First-principles data

When delafossite AgInO2 (space group R-3m) (+2.4% uniaxial strain along [1-100], other dimensions held) is calculated with r²SCAN, the lowest zone-center optical phonon frequency (negative if imaginary) is 81.92 1/cm.
We ran HISS+SOC on Sr6S5Se (space group C2/m) and found that its calculated E_g^dir is 4.115 eV.
We ran r²SCAN on AlB6N4P3 (space group R3m, rhombohedral) (remark: doubtful: the gap is so narrow that the bands may be crossed or inverted) and found that its calculated E_g^dir is 1.269 eV.
We ran SG4 on In5GaP4Sb2 (space group C222) (-0.5% uniaxial strain along [010]) and found that its volume is 27.0 A^3/atom.
When ZrTi2SSe5 (space group P3m1) is calculated with r²SCAN+D3(BJ), the calculated E_g is 0.00 eV.
When ScPt5Al2 (space group I4/mmm, tetragonal) is calculated with LDA, the density of states within about 0.2 eV of the Fermi energy is 0.206 states/eV per atom.
When Zn2HgSe2Te (space group Cm) (+0.75% shear strain between [100] and [010]) is calculated with Stillinger-Weber (force field), the energy relative to the unstrained structure is 0.119 meV per atom and the shear stress τ is 0.176 GPa.
When LaTi3 (space group P-6m2) is calculated with r²SCAN+SOC (remark: doubtful), the mean carrier speed at the Fermi energy is 2.473 10⁵ m/s.
When ZnMg3SeTe2S (space group Pm) is calculated with r²SCAN+D4, the volume is 27.3 A^3/atom.
When Ti5Ta (space group P-62m, hexagonal) is calculated with PET-OMat-S (machine-learned potential), the lowest zone-center optical phonon frequency (negative if imaginary) is 68.93 1/cm.
When CoSn (space group P2_1/m, monoclinic) (on the lattice of AuSn) is calculated with GGA-PBEsol, the magnetic moment is 0.74 μB per atom.
When CoPd7 (space group I4/mmm, tetragonal) is calculated with optB86b-vdW, the calculated E_g is 0.00 eV.
When Mg3Sn2Te5 (space group C2/m, monoclinic) is calculated with PET-OMAD-S (machine-learned potential), the G_H is 26.61 GPa, the polycrystalline Young's modulus (Hill) is 66.75 GPa, the isotropic Poisson ratio (VRH) is 0.254, the polycrystalline longitudinal sound velocity is 3.778 km s⁻¹, the v_t (polycrystal) is 2.169 km s⁻¹ and the Debye temperature from elastic constants is 236.7 K.
We ran GGA-PBEsol on Al2PSb (space group R3m, rhombohedral) (at 1 GPa) and found that its volume is 24.2 A^3/atom.
We ran HISS on NbPd2Pt (space group I4/mmm) and found that its calculated E_g is 0.00 eV.
We ran HSE on CdZn2STe2 (space group I-4m2, tetragonal) (-1.5% uniaxial strain along [001]) and found that its volume is 27.5 A^3/atom.